DFT results

r2SCAN+rVV10 run on (010) 180° DW in polar Pca21-phase ZrO2, with the tetragonal pattern kept and the polar layers shifted by half a cell (remark: not checked against measurements) finished: EDW = 277.3 mJ/m², barrier for the whole wall to move one step, with oxygen staying in its cation tetrahedron = 48.1 mJ/m², zero-barrier field for whole-wall motion (T = 0 K, oxygen remaining in its tetrahedral cation cage) = 2.9 MV/cm, change in polarization across the wall, with oxygen staying in its cation tetrahedron = 107.4 μC/cm2, normal expansion at the domain wall, δ⊥ = 8 pm
HSE06 on r2SCAN+rVV10 geometries run on (100) 180° DW in the tetragonal phase of PbTi0.667Hf0.333O3, random solid solution, one 180-site model (remark: not checked against measurements; the walls aren't all flat) finished: EDW = 130 mJ/m²
RPA@r2SCAN on r2SCAN+rVV10 geometries run on (100) 180° DW in polar Pca21-phase Hf0.5Zr0.5O2, with the tetragonal pattern reversed and the polar layers in register, cations ordered in planes that alternate along c (remark: not checked against measurements; in a short cell, with convergence untested) finished: EDW = 267 mJ/m², coherent wall-motion barrier per step with O passing through the cation plane = 38.0 mJ/m²
r2SCAN+rVV10 run on the head-to-tail 90° domain wall on (011) in polar orthorhombic (Pca21) Zr0.75Hf0.25O2, a twin that exchanges b and c, by the operation (-a,c,b), cations ordered with one Hf in each 12-atom cell (remark: not checked against measurements) finished: EDW = 546.6 mJ/m², barrier for the whole wall to move one step, with oxygen staying in its cation tetrahedron = 145.2 mJ/m², zero-barrier field for whole-wall motion (T = 0 K, oxygen remaining in its tetrahedral cation cage) = 9.1 MV/cm, change in polarization across the wall, with oxygen staying in its cation tetrahedron = 76.4 μC/cm2, normal expansion at the domain wall, δ⊥ = 7 pm
PBEsol on r2SCAN+rVV10 geometries run on 180° ferroelectric domain wall lying in the (10-10) plane of wurtzite Al0.583Lu0.417N, zigzag IDB*, single disorder realization, 216 sites (remark: not checked against measurements) finished: EDW = 154 mJ/m², average activation energy per unit wall area for moving a flat domain wall by one step = 256 mJ/m²
r2SCAN+rVV10 run on 180° ferroelectric domain wall lying in the (21-30) plane of wurtzite Zn0.750Mg0.250O, IDB* wall with one kink per 2.5 unit cells, moving by kink propagation, one random alloy configuration with 216 sites (remark: not checked against measurements) finished: EDW = 195 mJ/m²
LDA on r2SCAN+rVV10 geometries run on 180° ferroelectric domain wall lying in the (11-20) plane of wurtzite ZnO, (11-20) armchair IDB, εxx = εyy = +5% with z ∥ c (remark: not checked against measurements) finished: EDW = 139.8 mJ/m², activation energy per unit area for moving the entire domain wall one step = 56.7 mJ/m²
HSE06 on r2SCAN+rVV10 geometries run on 180° ferroelectric domain wall lying in the (31-40) plane of wurtzite CuBr, IDB*, kink density 1 per 3.5 cells, wall displacement via kink migration (remark: not checked against measurements; the cell's two walls may interact) finished: EDW = 195.3 mJ/m², activation energy per unit area for moving the entire domain wall one step = 42.3 mJ/m²